{"formula": "hydroxylated (001) surface of monoclinic HfO₂ with 7.6 bridging OH groups per nm²", "case": "Hf atom (bonded to 4 N, and to 2 O of the surface) of intact adsorbed Hf(NMe2)4, at a coverage of 0.95/nm²", "xc": "PBEsol ΔSCF on r2SCAN+rVV10 geometries", "remark": "not checked against measurements; at best metastable, as a reacted form is lower; less sure for a transition metal in a compound", "BE(Hf 4f7/2) − BE(Hf 4f7/2, Hf bonded to 4 N in gaseous Hf(NMe2)4) [eV]": 0.58}